Computed values

## Fe1 Ir1 Ni1 V1 (Pmmm, no. 47), under biaxial strain of -0.5% in the (001) plane
DFT-PBEsol results
remark: doubtful
net moment: 0.39 μB per atom

## rutile VO2 (P4_2/mnm, no. 136), spin-parallel state
DFT-PBEsol results
net moment: 0.33 μB per atom

## Al1 Fe1 (Pm-3m, no. 221), +2% [110] uniaxial strain, lateral dimensions fixed
DFT-PBEsol results
net moment: 0.35 μB per atom

## HfVS4 (C2/m)
r²SCAN+D3(BJ)+SOC results
net moment: 0.17 μB per atom

## C6H14CuN4O12 (P-1)
vdW-DF-C09 results
net moment: 0.03 μB per atom

## Co4VGe (Pmc21)
DFT-r2SCAN results
remark: doubtful: the cells may differ in a second way, such as a distortion that only some of them made, so their differences needn't come from the stated change
net moment: 0.36 μB per atom

## Co4 Ni5 Ru1 (P3m1, no. 156)
DFT-PBEsol results
net moment: 0.90 μB per atom

## Co2 Mn1 Pd1 V4 (I4/mmm, no. 139)
DFT-PBEsol results
net moment: 0.59 μB per atom

## Fe2 Sc7 Te2 (Imm2, no. 44)
DFT-r2SCAN results
net moment: 0.11 μB per atom

## Ti3Ir (Fm-3m)
DFT-HSE06 results
remark: not the ground state
net moment: 0.76 μB per atom

## VTeS (P2/m), spins alternating (001) planes
rVV10 results
net moment: 0.00 μB per atom

## CoGeF4 (C2/c), at 3 GPa
DFT-r2SCAN results
net moment: 0.50 μB per atom

## MnRu2As (P4/mmm), spins 120° spiral
DFT-HSE06 results
net moment: 0.00 μB per atom

## As2 Fe3 O8 (P-1, no. 2), under biaxial strain of -2% in the (001) plane
DFT-HSE06 results
net moment: 0.92 μB per atom

## Mg2 Mn2 S3 Te1 (Cm, no. 8), spin-parallel state
DFT-HSE06 results
net moment: 1.25 μB per atom

## Al1 Co2 Rh2 Ti2 Zn1 (P4mm, no. 99)
DFT-r2SCAN results
net moment: 0.13 μB per atom

## HfCrIr6 (P4/mmm)
DFT-PBEsol results
net moment: 0.06 μB per atom

## La1 Mn12 (I4/mmm, no. 139)
DFT-PBEsol results
remark: doubtful
net moment: 0.23 μB per atom

## Co1 Ge1 Ni3 Pb1 (P3m1, no. 156)
DFT-r2SCAN results
net moment: 0.17 μB per atom

## CoI2, sheet
MS2 results
net moment: 1.00 μB per atom

## O7 Si2 Ti2 (C2/m, no. 12), +2.25% [010] uniaxial strain, lateral dimensions fixed
DFT-PBEsol results
net moment: 0.18 μB per atom

## Cu4HfGeO8 (C2/m)
DFT-r2SCAN results
net moment: 0.29 μB per atom

## Co1 Cu1 Ti1 (I4mm, no. 107), under biaxial strain of +2.4% in the (001) plane
DFT-PBEsol results
net moment: 0.13 μB per atom

## Ga1 Mn1 Rh1 Ru1 (R3m, no. 160), external pressure of 3 GPa
DFT-r2SCAN results
net moment: 0.00 μB per atom